When the first transition state in the aqueous cleavage of the Ge-Ge bond of Ge(GeH3)(OH)2-GeH3 (a cluster model of germanium) by F⁻ (1 further explicit water, etchant at 1 mol/L, associative path; at this point: Ge-F forms) is calculated with ωB97M-V/SMD//B3LYP-D4, the Wiberg bond index of the Ge–Ge bond to the leaving group is 0.94, the IAO atomic charge at the Ge centre is 0.93 e, the IAO charge q(Ge) of the leaving atom is 0.27 e and the Wiberg index of the developing Ge···F bond is 0.14.
We ran ωB97M-V/SMD//B3LYP-D4 on the first transition state in the aqueous oxidation of the Ge-Ge bond of Ge(OGeH3)3-GeH3 (a cluster model of germanium under its native oxide) by HO2⁻ (3 further explicit waters, etchant at 1 mol/L, multistep oxidation; at this point: Ge-O forms) and found that its Wiberg bond index of the Ge–Ge bond to the leaving group is 0.91, its IAO atomic charge at the Ge centre is 1.29 e, its IAO charge q(Ge) of the leaving atom is 0.28 e and its Wiberg index of the developing Ge···O bond is 0.13.